formula	symmetry	system	method	remark	result
GaAu2Cd	P63/mmc	-	SevenNet-l3i5 (machine-learned potential)	-	bulk modulus 86 GPa
NiCoPt6Fe4	P4/mmm	at 4 GPa	r2SCAN	-	density of states within about 0.4 eV of the Fermi level 0.723 states/eV per atom; spin polarisation near the Fermi level -57.71 %; largest spin moment on one atom 3.253 μB
NbGeC2	P3m1	(0001) biaxial strain, ε = -1%	r2SCAN	-	lattice constant a 3.270 Å; lattice constant c 22.40 Å; density 6.070 g/cm³; mean distance to the nearest neighbour 2.016 Å; shortest distance from C to its first shell of neighbours 1.990 Å; longest distance from C to its first shell of neighbours 2.174 Å
PdK2S2	Cmc21	-	r2SCAN	-	median energy of the optical transitions 4.925 eV
C4Cl3CoO4Ge	R3	-	HSE06+D3(BJ)	-	volume 20 Å³/atom
LaCo2	Fd-3m	spins ferromagnetic	OFR2	doubtful	spin polarisation near the Fermi level -30.21 %
TaMn2S6	C2/m	no spin	MS-PBEl	doubtful: it includes the strain energy of another functional's geometry	energy relative to the ferromagnetic start 1210 meV per Mn atom
Pd3Fe2	Cmcm	++−− spin pattern	HSE06	-	calculated band gap 0.0 eV
Ni2MoZrSi4	P4mm	-	PET-OMat-S (machine-learned potential)	-	lowest optical phonon at the zone centre (negative if imaginary) 132.3 cm⁻¹
AlNi2Mg	Fm-3m	-	vdW-DF-cx	-	density of states within about 0.2 eV of the Fermi level 0.556 states/eV per atom; mean Fermi velocity 5.885 10⁵ m/s; energy relative to the P4/mmm structure 18.76 meV/atom
AlGa6As6Sb	R3m	(11-20) biaxial strain, ε = -1.5%	r2SCAN	-	lattice constant c 68.53 Å; density 5.219 g/cm³; mean distance to the nearest neighbour 2.439 Å; shortest distance from Ga to its first shell of neighbours 2.418 Å; longest distance from Ga to its first shell of neighbours 2.613 Å; strain normal to the (11-20) plane 0.862 %
Cd2K3F7	I4/mmm	using the K3Zn2F7 cell parameters	evGW@r2SCAN	-	onset of strong absorption (10 per μm) 10.61 eV; reflectance at 589 nm 2.722 %; refractive index at 589 nm 1.395; extinction coefficient at 589 nm 0.000; refractive index at 193 nm 1.440; extinction coefficient at 193 nm 0.000
Ba2TiSnO6	P4/mmm	+5.4% shear strain between [001] and [110]	HSE06	-	calculated smallest direct gap 4.410 eV; energy relative to the unstrained cell 14.32 meV/atom; shear stress 6.399 GPa
B5P2AsSb2	P1	P1 order with 67% unlike pairs	LDA	doubtful: it includes the strain energy of another functional's geometry	energy relative to the C2 order 0.972 meV/atom
RuSrAs	P4/nmm	-	r2SCAN+D3(BJ)	-	lowest optical phonon at the zone centre (negative if imaginary) 90.02 cm⁻¹
Co6MoNb	P-6m2	-	r2SCAN	-	lattice constant a 5.085 Å; lattice constant c 4.075 Å; density 9.874 g/cm³; mean distance to the nearest neighbour 2.458 Å
cubic FeBaO3	Pm-3m	+1.2% [111] uniaxial strain	LDA	-	density of states within about 0.2 eV of the Fermi level 0.253 states/eV per atom; spin polarisation near the Fermi level -24.25 %; largest spin moment on one atom 2.756 μB
Cu6PdGe	P-6m2	-	HSE06	-	calculated band gap 0.0 eV
C4H6N4O3S2	P-1	(100) biaxial strain, ε = -1.5%	LDA	doubtful	mean electron effective mass 3.51 m_e
NiCa2Si3	P-62m	-	r2SCAN	-	density 3.150 g/cm³; mean distance to the nearest neighbour 2.588 Å; lattice constant a 10.41 Å; lattice constant c 3.760 Å; mean distance from the Ca site to its first shell of neighbours 3.396 Å
Cu5In4Co	P3m1	-	PBEsol	-	formation energy 0.3 eV/atom
MnFrAs	P4/nmm	-	PBEsol	without LO-TO splitting	highest zone-center phonon frequency 240 cm-1
In2ZnS2TeSe	P1	-	PBEsol	-	formation energy -0.5 eV/atom
ordered Hg0.75Zn0.25S0.25Te0.75	R3m	sheared by +5.4% between the [11-20] and [0001] axes	SevenNet-0 (machine-learned potential)	-	energy relative to the unstrained cell -3.133 meV/atom; shear stress 0.432 GPa